First-principles data

compound, symmetry, system, method, result, experiment
CoPt2NiAl4, Pm, -, MACE-MPA-0 (machine-learned potential), V/N 13.5 Å^3/atom, -
Tl6GaSb, P-6m2, -, rev-vdW-DF2, DOS within ~0.2 eV of EF 0.464 states/eV per atom, -
copper cobalt tin selenide, C2, -, GGA-PBE, cell length a 8.056 Å; cell parameter along the b axis 11.41 Å; unit-cell edge length c 5.689 Å; theoretical density 5.559 g/cm³; mean nearest-neighbour (NN) spacing 2.429 Å; β (conventional cell) 134.9 deg, "Cu2CoSnSe4 (tetragonal, I-42m): density = 5.6699 g/cm³ (calculated from X-ray cell)"
LaYTi2Se6, Fm-3m, -, revPBE, DOS within ~0.2 eV of EF 0.597 states/eV per atom, -
magnesium oxide, Fm-3m, -, PBE0, calculated minimum vertical band gap 7.242 eV, band gap = 7.8 eV (magnesia)
hexagonal tungsten carbide, -, "+1.2% shear, axes [1-100] and [11-20]", GGA-PBEsol, DOS within ~0.2 eV of EF 0.146 states/eV per atom; E_strained − E_unstrained 1.044 meV/atom; shear component of the stress tensor 2.743 GPa, -
Ba2ZrTiO6, P4/mmm, -2% [110] uniaxial strain, GGA-PBE, cell length a 4.122 Å; unit-cell edge length c 8.275 Å; theoretical density 6.022 g/cm³; mean nearest-neighbour (NN) spacing 2.194 Å; minimum first-shell coordination distance d_min of Ba 2.859 Å; d_max from Ba to its first coordination shell 2.983 Å, -
dinickel germanide, P63/mmc, at 4.5 GPa, GGA-PBEsol, V/N 11.2 Å^3/atom, -